Compound & Symmetry & Case & Functional & Remark & A$_{iso}$(¹³C) [MHz] & Dipolar ¹³C hyperfine coupling constant T (A∥ = a$_{iso}$ + 2T) [MHz] & Local spin population from Voronoi analysis [electrons] \\
\hline
cubic diamond (carbon) & - & substitutional Zn dopant, charge 0, spin 1, about C2v symmetry, nucleus: C with 3 C at 1.49 to 1.50 Å and 1 Zn at 1.84 Å, with the most spin, mean of 2 alike & DD-PBE0 on HSE06 geometries & - & 31.2 & 24.7 & 0.402 \\
4H-SiC & P63mc & Mg on Si's site next to Mg on Si's site, 4H polytype, charge 0, spin 2, on the hexagonal site of Si and the quasi-cubic site of Si, about C1 symmetry, nucleus: C with 3 Si at 1.84 to 1.86 Å and 1 Mg at 2.15 Å, 3.47 Å from the atom with the most spin, mean of 3 alike & PBEsol on HSE06 geometries & a state with opposed spins is lower; the ground state is unsure & 6.24 & 8.25 & 0.364 \\